DFT results

HSE06 run on orthorhombic MgCa4Te5 in Immm, +2% biaxial (001) strain at constant perpendicular cell length finished: theoretical lowest direct bandgap = 2.511 eV
r2SCAN+rVV10 run on rhombohedral AlTe (aluminum monotelluride) in R-3m, under biaxial strain of -0.75% in the (0001) plane finished: theoretical lowest direct bandgap = 2.195 eV